Relaxed structures from a DFT study of Zn on Si's site at the 90° Shockley partial in Si (Fd-3m)

They can include metastable forms and reference structures, such as a clean host or a free molecule. Learned potentials proposed many of the starting structures, and made any amorphous part.

The defect in the dipole's cell (Si575Zn), relaxed in r2SCAN:
576
Lattice="18.8602 -18.9094 0.0129 21.0645 18.9094 -0.0214 0 0 15.3992" pbc="T T T"
Si 19.649 -16.152 0.017
Si 21.835 -15.346 0.017
Si 15.059 -13.021 0.008
Si 21.739 -12.988 0.012
Si 17.283 -12.213 0.01
Si 23.924 -12.154 0.011
Si 17.256 -9.848 0.009
Si 23.901 -9.811 0.009
Si 19.483 -9.056 0.009
Si 19.516 -6.695 0.011
Si 26.133 -6.682 0.003
Si 8.261 -5.893 0.005
Si 15.063 -5.911 0.003
Si 21.745 -5.9 0.009
Si 28.346 -5.908 0.026
Si 28.394 -3.558 0.035
Si 34.834 -3.647 0.002
Si 15.165 -3.54 0.003
Si 21.851 -3.542 0.011
Si 3.688 -2.758 0.018
Si 17.438 -2.762 0.005
Si 24.085 -2.745 0.006
Si 17.734 -0.41 0.014
Si 1.094 0.395 0.03
Si 19.972 0.396 -0.003
Si 20.248 2.746 0.007
Si 26.957 2.715 0.009
Si 34.045 2.663 0.017
Si 7.342 2.793 0
Si 13.739 2.896 0.017
Si 22.496 3.543 0.008
Si 36.245 3.528 0.005
Si 15.947 3.608 0.007
Si 29.324 5.779 0.02
Si 16.01 5.945 0.011
Si 22.607 5.901 0.004
Si 31.575 6.58 -0.013
Si 18.221 6.709 0.004
Si 24.851 6.677 0.006
Si 24.887 9.043 0.002
Si 11.642 9.076 -0.008
Si 18.247 9.055 0.007
Si 13.847 9.838 0.026
Si 20.456 9.846 -0.001
Si 27.124 9.823 0.01
Si 20.427 12.2 -0.001
Si 27.103 12.199 -0.002
Si 16.033 12.931 -0.005
Si 22.635 12.992 -0.005
Si 22.545 15.351 -0.007
Si 18.131 16.119 -0.004
Si 3.358 -0.398 0.08
Si 7.634 0.428 0.069
Si 29.246 3.377 0.056
Si 13.829 12.176 0.06
Si 30.607 -2.813 0.153
Si 13.347 0.613 0.263
Si 31.198 -0.572 0.709
Si 11.133 0.617 1.254
Si 33.392 -0.618 1.696
Si 11.72 -3.435 1.802
Si 10.575 2.87 1.759
Si 16.34 -16.155 1.944
Si 18.536 -15.348 1.944
Si 18.42 -12.992 1.934
Si 25.024 -12.954 1.922
Si 13.886 -12.274 1.931
Si 20.627 -12.198 1.934
Si 13.887 -9.88 1.924
Si 20.596 -9.842 1.931
Si 27.187 -9.809 1.908
Si 9.426 -9.066 1.931
Si 16.126 -9.073 1.936
Si 29.404 -9.082 1.928
Si 22.804 -9.038 1.934
Si 29.401 -6.76 1.936
Si 9.435 -6.656 1.923
Si 16.163 -6.695 1.939
Si 22.834 -6.688 1.933
Si 18.41 -5.912 1.937
Si 25.05 -5.902 1.929
Si 11.685 -5.839 1.864
Si 25.141 -3.551 1.931
Si 4.839 -3.536 1.947
Si 18.515 -3.547 1.941
Si 33.768 -2.91 1.943
Si 20.766 -2.753 1.933
Si 14.055 -2.708 1.907
Si 21.037 -0.401 1.919
Si 27.616 -0.421 1.893
Si 23.304 0.393 1.874
Si 37.733 0.397 1.927
Si 23.581 2.743 1.936
Si 4.081 2.762 1.932
Si 16.957 2.756 1.937
Si 32.714 3.359 1.91
Si 19.183 3.544 1.935
Si 25.857 3.496 1.94
Si 6.23 3.612 1.904
Si 12.707 3.734 1.921
Si 32.711 5.774 1.91
Si 19.29 5.899 1.931
Si 25.967 5.869 1.926
Si 12.729 6.043 1.931
Si 28.233 6.621 1.949
Si 14.943 6.745 1.935
Si 21.513 6.696 1.929
Si 8.341 6.776 1.862
Si 28.257 9.02 1.934
Si 14.95 9.075 1.947
Si 21.552 9.055 1.928
Si 17.153 9.844 1.932
Si 23.777 9.845 1.924
Si 17.124 12.185 1.935
Si 23.757 12.209 1.923
Si 19.317 12.982 1.927
Si 25.981 13.007 1.923
Si 19.227 15.331 1.924
Si 21.41 16.14 1.918
Si 21.101 18.498 1.93
Si 31.591 -5.989 2.017
Si 27.358 -2.775 1.964
Si 7.063 -2.709 1.954
Si 14.526 -0.376 2.009
Si 4.488 0.415 1.999
Si 16.743 0.399 1.962
Si 30.343 2.656 2.021
Si 31.578 -3.656 2.094
Si 6.799 -0.341 2.105
Si 29.812 0.347 2.342
Si 11.233 -0.345 3.46
Si 34.279 0.337 3.7
Si 9.468 3.689 3.694
Si 26.088 -9.062 3.841
Si 12.772 -9.044 3.841
Si 12.791 -6.643 3.821
Si 8.315 -3.397 3.85
Si 10.661 -2.655 3.75
Si 24.293 -0.401 3.828
Si 36.585 -0.422 3.794
Si 1.117 0.405 3.849
Si 26.512 0.374 3.784
Si 33.982 2.7 3.814
Si 13.678 2.784 3.828
Si 36.21 3.524 3.829
Si 9.447 6.014 3.765
Si 31.6 6.618 3.843
Si 24.861 6.688 3.845
Si 24.904 9.062 3.845
Si 27.145 9.86 3.848
Si 27.146 12.25 3.842
Si 22.624 12.984 3.845
Si 22.529 15.34 3.842
Si 18.119 16.141 3.843
Si 19.657 -16.147 3.869
Si 21.84 -15.341 3.869
Si 15.062 -13.019 3.852
Si 21.734 -12.99 3.86
Si 17.286 -12.219 3.857
Si 23.925 -12.19 3.856
Si 10.543 -9.886 3.855
Si 17.26 -9.854 3.856
Si 23.89 -9.846 3.856
Si 19.485 -9.062 3.857
Si 19.52 -6.702 3.856
Si 26.093 -6.734 3.853
Si 28.308 -6.029 3.859
Si 15.052 -5.877 3.862
Si 21.745 -5.903 3.857
Si 8.325 -5.815 3.857
Si 28.333 -3.722 3.87
Si 34.83 -3.62 3.893
Si 15.126 -3.498 3.869
Si 21.849 -3.548 3.854
Si 3.663 -2.765 3.862
Si 24.075 -2.755 3.852
Si 17.418 -2.746 3.868
Si 3.346 -0.405 3.87
Si 17.716 -0.395 3.924
Si 13.428 0.424 3.9
Si 19.986 0.395 3.878
Si 20.25 2.747 3.862
Si 26.969 2.703 3.878
Si 7.297 2.895 3.856
Si 22.493 3.542 3.857
Si 15.893 3.557 3.857
Si 29.344 5.815 3.903
Si 15.984 5.91 3.86
Si 22.615 5.905 3.85
Si 18.201 6.687 3.853
Si 11.639 6.781 3.853
Si 18.235 9.036 3.853
Si 11.635 9.102 3.861
Si 13.851 9.83 3.877
Si 20.443 9.836 3.852
Si 13.839 12.156 3.91
Si 20.418 12.19 3.851
Si 16.025 12.951 3.868
Si 30.467 -2.858 4.037
Si 29.314 3.415 3.979
Si 7.708 0.604 4.121
Si 29.907 -0.61 4.549
Si 9.911 0.608 5.123
Si 27.691 -0.604 5.536
Si 10.444 2.855 5.627
Si 11.711 -3.441 5.737
Si 33.419 -0.432 5.723
Si 37.713 0.392 5.709
Si 8.355 6.755 5.715
Si 21.116 18.508 5.744
Si 16.303 -16.159 5.781
Si 18.511 -15.359 5.789
Si 18.413 -13 5.786
Si 25.022 -12.94 5.796
Si 13.937 -12.215 5.777
Si 20.621 -12.207 5.787
Si 20.587 -9.852 5.785
Si 13.913 -9.839 5.766
Si 27.193 -9.821 5.762
Si 9.427 -9.057 5.782
Si 16.148 -9.053 5.779
Si 22.794 -9.056 5.781
Si 29.398 -9.055 5.797
Si 9.434 -6.655 5.781
Si 16.18 -6.685 5.777
Si 22.817 -6.71 5.784
Si 29.397 -6.733 5.807
Si 31.602 -5.991 5.849
Si 18.424 -5.907 5.781
Si 25.028 -5.937 5.779
Si 11.681 -5.84 5.76
Si 25.091 -3.601 5.783
Si 4.825 -3.549 5.776
Si 18.532 -3.548 5.781
Si 27.3 -2.887 5.776
Si 20.782 -2.751 5.782
Si 33.71 -2.794 5.789
Si 7.036 -2.713 5.768
Si 14.017 -2.699 5.818
Si 21.062 -0.401 5.794
Si 4.329 0.408 5.82
Si 16.582 0.406 5.848
Si 23.301 0.405 5.777
Si 4.088 2.773 5.781
Si 16.939 2.75 5.787
Si 23.586 2.755 5.782
Si 19.169 3.539 5.78
Si 25.86 3.53 5.781
Si 32.857 3.501 5.775
Si 6.241 3.634 5.8
Si 12.655 3.589 5.755
Si 12.698 5.936 5.764
Si 19.284 5.897 5.778
Si 25.962 5.896 5.776
Si 32.78 5.874 5.766
Si 14.908 6.704 5.785
Si 21.51 6.689 5.773
Si 28.22 6.666 5.795
Si 14.931 9.047 5.801
Si 21.551 9.048 5.773
Si 28.252 9.05 5.778
Si 17.144 9.813 5.779
Si 23.775 9.837 5.769
Si 17.126 12.153 5.776
Si 23.752 12.2 5.766
Si 19.31 12.984 5.772
Si 25.972 12.998 5.763
Si 19.226 15.341 5.768
Si 21.413 16.145 5.767
Si 31.581 -3.669 5.908
Si 6.536 -0.377 5.881
Si 14.261 -0.336 5.947
Si 30.629 2.683 5.876
Si 31.235 0.38 6.186
Si 9.818 -0.375 7.308
Si 10.412 -2.685 7.595
Si 24.453 -0.403 7.647
Si 26.775 0.345 7.551
Si 34.527 0.368 7.606
Si 9.465 3.681 7.587
Si 9.439 6.005 7.643
Si 19.653 -16.151 7.711
Si 21.838 -15.346 7.715
Si 15.07 -13.004 7.709
Si 21.739 -12.989 7.712
Si 17.291 -12.206 7.713
Si 23.923 -12.156 7.712
Si 10.546 -9.874 7.71
Si 17.261 -9.841 7.71
Si 23.899 -9.814 7.709
Si 12.782 -9.062 7.693
Si 19.487 -9.052 7.711
Si 26.106 -9.029 7.688
Si 12.814 -6.675 7.672
Si 19.52 -6.691 7.712
Si 26.13 -6.688 7.704
Si 8.262 -5.891 7.706
Si 15.069 -5.901 7.704
Si 21.748 -5.898 7.71
Si 28.342 -5.917 7.728
Si 28.389 -3.572 7.738
Si 34.818 -3.638 7.684
Si 8.191 -3.516 7.697
Si 15.168 -3.534 7.704
Si 21.855 -3.539 7.712
Si 3.689 -2.758 7.717
Si 17.441 -2.758 7.706
Si 24.09 -2.746 7.706
Si 17.736 -0.408 7.714
Si 36.736 -0.416 7.662
Si 1.097 0.396 7.727
Si 19.974 0.397 7.698
Si 20.245 2.747 7.705
Si 27.014 2.706 7.666
Si 34.014 2.702 7.706
Si 7.342 2.792 7.701
Si 13.736 2.897 7.718
Si 29.327 3.439 7.719
Si 22.49 3.546 7.702
Si 36.228 3.541 7.698
Si 15.943 3.609 7.709
Si 29.35 5.836 7.705
Si 16.008 5.946 7.71
Si 22.605 5.904 7.7
Si 31.604 6.634 7.691
Si 11.642 6.75 7.686
Si 18.219 6.709 7.705
Si 24.847 6.684 7.698
Si 24.886 9.05 7.697
Si 11.64 9.075 7.696
Si 18.246 9.054 7.706
Si 13.846 9.837 7.73
Si 20.454 9.847 7.698
Si 27.119 9.841 7.698
Si 20.427 12.201 7.695
Si 27.101 12.211 7.691
Si 16.026 12.938 7.69
Si 22.635 12.994 7.693
Si 22.547 15.352 7.691
Si 18.114 16.13 7.689
Si 3.36 -0.398 7.779
Si 7.635 0.428 7.769
Si 13.827 12.172 7.764
Si 30.602 -2.835 7.868
Si 13.346 0.613 7.964
Si 31.141 -0.59 8.379
Si 11.133 0.617 8.956
Si 33.355 -0.616 9.363
Si 11.721 -3.432 9.505
Si 10.575 2.87 9.46
Si 16.346 -16.156 9.625
Si 18.541 -15.347 9.635
Si 18.421 -12.992 9.636
Si 25.025 -12.953 9.623
Si 13.89 -12.269 9.631
Si 20.629 -12.196 9.636
Si 13.889 -9.875 9.626
Si 20.597 -9.84 9.633
Si 27.188 -9.807 9.61
Si 9.428 -9.057 9.639
Si 16.128 -9.07 9.637
Si 29.404 -9.077 9.632
Si 22.806 -9.036 9.636
Si 29.403 -6.753 9.642
Si 16.165 -6.693 9.64
Si 22.837 -6.686 9.635
Si 9.437 -6.65 9.628
Si 18.412 -5.91 9.638
Si 25.053 -5.897 9.63
Si 11.687 -5.834 9.568
Si 4.84 -3.537 9.647
Si 18.518 -3.545 9.641
Si 25.146 -3.546 9.634
Si 33.761 -2.905 9.628
Si 20.769 -2.751 9.633
Si 14.056 -2.706 9.608
Si 21.046 -0.399 9.617
Si 27.617 -0.41 9.598
Si 23.318 0.394 9.571
Si 37.73 0.395 9.608
Si 23.598 2.746 9.612
Si 4.082 2.762 9.631
Si 16.958 2.757 9.637
Si 32.723 3.371 9.62
Si 19.184 3.545 9.634
Si 25.882 3.502 9.604
Si 6.231 3.613 9.604
Si 12.707 3.733 9.623
Si 32.714 5.785 9.614
Si 19.29 5.9 9.629
Si 25.969 5.878 9.609
Si 12.73 6.042 9.632
Si 14.944 6.744 9.637
Si 21.514 6.696 9.627
Si 28.223 6.663 9.625
Si 8.342 6.778 9.564
Si 28.252 9.047 9.616
Si 14.951 9.073 9.648
Si 21.553 9.055 9.625
Si 17.153 9.845 9.63
Si 23.778 9.846 9.623
Si 17.124 12.187 9.626
Si 23.758 12.21 9.621
Si 19.317 12.983 9.621
Si 25.982 13.007 9.623
Si 19.226 15.332 9.61
Si 21.409 16.14 9.613
Si 21.098 18.498 9.622
Si 31.594 -5.988 9.729
Si 27.362 -2.764 9.662
Si 7.064 -2.709 9.654
Si 14.526 -0.376 9.71
Si 4.489 0.415 9.698
Si 16.743 0.4 9.662
Si 30.352 2.686 9.709
Si 31.577 -3.656 9.808
Si 6.8 -0.341 9.805
Si 29.808 0.381 10.03
Si 11.233 -0.344 11.162
Si 34.294 0.3 11.37
Si 9.467 3.689 11.395
Si 12.766 -9.055 11.544
Si 26.1 -9.043 11.542
Si 12.79 -6.649 11.524
Si 10.66 -2.654 11.452
Si 24.307 -0.392 11.531
Si 36.599 -0.435 11.48
Si 1.116 0.403 11.543
Si 26.526 0.398 11.49
Si 34.027 2.661 11.485
Si 13.68 2.784 11.528
Si 22.51 3.54 11.545
Si 36.241 3.512 11.517
Si 22.62 5.904 11.546
Si 9.448 6.015 11.465
Si 31.58 6.593 11.546
Si 24.865 6.684 11.54
Si 24.905 9.059 11.542
Si 27.146 9.855 11.549
Si 20.419 12.19 11.546
Si 27.146 12.247 11.544
Si 22.625 12.983 11.544
Si 22.528 15.338 11.539
Si 18.13 16.131 11.536
Si 19.658 -16.147 11.564
Si 21.842 -15.338 11.568
Si 15.054 -13.035 11.551
Si 21.738 -12.986 11.56
Si 17.28 -12.224 11.56
Si 23.931 -12.182 11.557
Si 10.542 -9.901 11.562
Si 17.257 -9.859 11.557
Si 23.899 -9.835 11.556
Si 19.483 -9.063 11.558
Si 19.52 -6.703 11.557
Si 26.112 -6.708 11.555
Si 28.33 -5.985 11.563
Si 15.049 -5.882 11.563
Si 21.745 -5.901 11.558
Si 8.323 -5.814 11.561
Si 28.363 -3.66 11.577
Si 34.837 -3.621 11.575
Si 15.125 -3.501 11.57
Si 21.851 -3.545 11.555
Si 8.314 -3.396 11.552
Si 3.663 -2.767 11.562
Si 17.418 -2.747 11.567
Si 24.079 -2.746 11.553
Si 3.346 -0.407 11.567
Si 17.719 -0.396 11.623
Si 13.428 0.424 11.601
Si 19.99 0.395 11.574
Si 20.262 2.747 11.555
Si 26.966 2.737 11.553
Si 7.296 2.895 11.556
Si 29.275 3.485 11.622
Si 15.895 3.556 11.558
Si 29.306 5.85 11.561
Si 15.987 5.909 11.56
Si 18.203 6.687 11.553
Si 11.64 6.782 11.553
Si 18.237 9.037 11.551
Si 11.637 9.104 11.561
Si 13.855 9.827 11.58
Si 20.445 9.835 11.551
Si 13.844 12.153 11.612
Si 16.03 12.948 11.563
Si 30.503 -2.775 11.747
Si 7.707 0.605 11.821
Si 29.959 -0.464 12.291
Si 9.91 0.609 12.823
Si 27.72 -0.547 13.258
Si 10.444 2.855 13.327
Si 11.709 -3.445 13.437
Si 33.488 -0.472 13.424
Si 37.717 0.383 13.404
Si 32.887 3.281 13.449
Si 8.356 6.759 13.414
Si 21.121 18.506 13.441
Si 16.31 -16.169 13.481
Si 18.517 -15.363 13.488
Si 18.411 -13.004 13.486
Si 25.024 -12.937 13.495
Si 13.885 -12.295 13.476
Si 20.622 -12.207 13.486
Si 13.882 -9.891 13.465
Si 20.589 -9.85 13.485
Si 27.196 -9.814 13.461
Si 9.422 -9.069 13.484
Si 16.126 -9.085 13.479
Si 22.798 -9.05 13.48
Si 29.401 -9.048 13.495
Si 9.432 -6.663 13.482
Si 16.166 -6.707 13.476
Si 22.823 -6.702 13.483
Si 29.402 -6.721 13.506
Si 31.607 -5.979 13.544
Si 18.413 -5.92 13.48
Si 25.036 -5.92 13.478
Si 11.678 -5.846 13.46
Si 4.824 -3.554 13.478
Si 18.525 -3.557 13.48
Si 25.104 -3.581 13.482
Si 20.777 -2.755 13.481
Si 27.313 -2.84 13.479
Si 33.744 -2.828 13.494
Si 7.033 -2.713 13.468
Si 14.015 -2.702 13.517
Si 21.059 -0.404 13.492
Si 4.326 0.408 13.52
Si 16.583 0.405 13.546
Si 23.298 0.405 13.475
Si 16.946 2.749 13.485
Zn 30.454 2.695 13.532
Si 4.085 2.774 13.481
Si 23.587 2.755 13.48
Si 19.18 3.538 13.477
Si 25.858 3.529 13.48
Si 6.24 3.635 13.5
Si 12.655 3.589 13.454
Si 32.701 5.732 13.464
Si 12.699 5.936 13.463
Si 19.289 5.897 13.477
Si 25.958 5.893 13.476
Si 28.217 6.649 13.501
Si 14.911 6.702 13.485
Si 21.516 6.686 13.473
Si 14.935 9.044 13.501
Si 21.553 9.046 13.473
Si 28.249 9.036 13.483
Si 17.146 9.813 13.478
Si 23.778 9.832 13.47
Si 17.129 12.153 13.475
Si 23.753 12.196 13.467
Si 19.315 12.979 13.472
Si 25.974 12.991 13.467
Si 19.231 15.334 13.467
Si 21.416 16.142 13.466
Si 31.592 -3.646 13.603
Si 6.533 -0.376 13.581
Si 14.261 -0.338 13.647
Si 31.405 0.436 13.954
Si 9.817 -0.375 15.007
Si 10.41 -2.687 15.293
Si 34.572 0.339 15.329
Si 26.752 0.358 15.266
Si 9.464 3.682 15.286
Si 9.44 6.006 15.341
Si 10.538 -9.91 15.402
Si 12.771 -9.083 15.39
Si 26.108 -9.024 15.386
Si 12.809 -6.69 15.369
Si 8.189 -3.517 15.395
Si 24.441 -0.404 15.351
Si 36.772 -0.429 15.373
Si 11.643 6.75 15.382
